Simulation summary

## thermal ALD of Rh on Rh(100) from Rh(EtCp)(chd), then O3, doses: 10 Pa for 2 s then 100 Pa for 10 s, with 5 s purges, chd: 1,3-cyclohexadiene
a mean-field microkinetic model on rev-vdW-DF2 (worse than guessing on published processes) results
remark: this model missed its lab check; the model has no sink for the precursor's carbon, so any that stays limits growth; saturation is unsure, as dense layers rebuild the surface; no growth of Rh, with solid RhO2 favoured; that may be false, as this functional puts deposition too far uphill
net growth per cycle (GPC) of Rh at 100 °C: 0.00 atoms/nm²